Within DD-PBE0 on HSE06 geometries, an interstitial H atom adjacent to Mg on the Ti site in tetragonal SrTiO₃ (charge 0, spin 1/2, about C1 symmetry, nucleus: Ti with 6 O at 1.85 to 2.08 Å, 2.02 Å from the atom with the most spin) (remark: this charge is never the stable one; some of the distortion may be the host's own) is found to have a ⁴⁷Ti isotropic hyperfine coupling constant of 3.41 MHz, a dipolar hyperfine constant T for ⁴⁷Ti (A∥ = a_iso + 2T) of -0.24 MHz, a nuclear quadrupole coupling constant CQ of ⁴⁷Ti of 13.6 MHz and a spin-up minus spin-down electron count in the atom's Voronoi cell of -0.030 electrons.